When the (001) face of TaNb2C3 (#71) (19.0 Å thick layer) is calculated with DFT-PBE, the surface energy γ is 3.03 J/m^2.